Calculated properties

amorphous InGaZnO4 of low density (5.24 g/cm³), O atom (bonded to 3 In and 1 Ga; to 2 In and 1 Ga without the defect; 3.27 Å from the defect) at interstitial H (charge -1; as H on metal; nearest metals Ga at 1.5 Å, Zn at 2.7 Å, Ga at 2.8 Å, Ga at 3.0 Å and In at 3.0 Å) / r2SCAN meta-GGA (remark: such values missed their lab check; a learned potential made the glass; usually not the lowest form at this charge) / quadrupole coupling C_Q of ¹⁷O: 1.94 MHz / field-gradient asymmetry η: 0.74